{"compound": "CaMgPdGe₂", "space_group": "I4̄m2", "method": "r²SCAN", "orbital-resolved DOS at E_F for Ca 3d (eV⁻¹ per Ca atom)": 0.20, "orbital-resolved DOS at E_F for Pd 4d (eV⁻¹ per Pd atom)": 0.24, "orbital-resolved DOS at E_F for Ge 4s (eV⁻¹ per Ge atom)": 0.027, "orbital-resolved DOS at E_F for Ge 4p (eV⁻¹ per Ge atom)": 0.35}
{"compound": "Ti3Ni3Pt2", "space_group": "Pmmm", "method": "r²SCAN", "orbital-resolved DOS at E_F for Ti 3d (eV⁻¹ per Ti atom)": 0.81, "orbital-resolved DOS at E_F for Ni 3d (eV⁻¹ per Ni atom)": 0.48, "orbital-resolved DOS at E_F for Pt 5d (eV⁻¹ per Pt atom)": 0.20}
{"compound": "TaNb₁₂Sb₃", "space_group": "Pmmm", "method": "r²SCAN", "orbital-resolved DOS at E_F for Ta 5d (eV⁻¹ per Ta atom)": 0.36, "orbital-resolved DOS at E_F for Nb 4d (eV⁻¹ per Nb atom)": 0.59, "orbital-resolved DOS at E_F for Sb 5s (eV⁻¹ per Sb atom)": 0.015, "orbital-resolved DOS at E_F for Sb 5p (eV⁻¹ per Sb atom)": 0.062}
{"compound": "Ti₄Co₇Sn₆", "space_group": "R3̄m", "method": "r²SCAN", "orbital-resolved DOS at E_F for Ti 3d (eV⁻¹ per Ti atom)": 0.73, "orbital-resolved DOS at E_F for Co 3d (eV⁻¹ per Co atom)": 0.51, "orbital-resolved DOS at E_F for Sn 5s (eV⁻¹ per Sn atom)": 0.017, "orbital-resolved DOS at E_F for Sn 5p (eV⁻¹ per Sn atom)": 0.10}